DFT results

Crystal  Symmetry  Case  expt.  Method  Remark  Result
Pt7Ni  Fm-3m  -1% biaxial strain in the (001) plane  -  MACE-MPA-0 (machine-learned potential)  -  frequency of the lowest Γ-point optical mode (negative values denote imaginary frequencies) 64.57 1/cm
CuAu-ordered AlGaAs2  -  -  Al0.5Ga0.5As (alloy, F-43m): thermal conductivity 11 W/(m K) (alloy)  PET-OMat-S (machine-learned potential)  -  mean κ_lat (T = 300 K) 33.89 W m⁻¹ K⁻¹; phonon thermal conductivity κph in the plane normal to c at 300 K 34.87 W m⁻¹ K⁻¹; lattice contribution to the c-axis thermal conductivity at 300 K 31.92 W m⁻¹ K⁻¹; mean phonon thermal conductivity κph at 300 K, excluding phonon-isotope scattering 34.41 W m⁻¹ K⁻¹
SnPbS2  R-3m  -  -  HSE  -  average volume per atom 25.6 Å³/atom
NiMoSi2  Cm  -  -  r²SCAN  -  average volume per atom 12.7 Å³/atom
SnSrSe2  Cm  -  -  LDA  -  formation energy per atom -1.27 eV per atom
In4PAsSb2  I-42m  -  -  GGA-PBEsol  -  average volume per atom 30.5 Å³/atom
Mg4LaCd  P4/mmm  -  -  HSE  doubtful  density of states within about 0.2 eV of the Fermi energy 0.409 states/eV per atom
GeSi6C  P-42m  fixed SnSi6C cell  -  HSE  -  density of states within about 0.2 eV of the Fermi energy 0.010 states/eV per atom
HgCs2Br3Cl  Cm  -  -  HSE  -  computed bandgap energy 3.30 eV
ZnCd3Se3Te  Cm  uniaxial strain ε = -1.5% along [100]  -  LDA  -  computed direct gap Eg,dir 0.222 eV
CuAuRb2Te2  C2/m  -  -  HSE  -  computed bandgap energy 2.27 eV
GaCoFeV  F-43m  (001) plane strained biaxially by +1.6%  -  N12  -  density of states within about 0.2 eV of the Fermi energy 0.810 states/eV per atom; ⟨vF⟩ 1.394 10⁵ m/s; electron spin polarization in an energy window around EF 79.31 %; largest atomic spin magnetic moment 0.526 Bohr magnetons; energy relative to the unstrained structure 3.273 meV per atom; direction-averaged in-plane stress σip (positive for tension) 3.316 GPa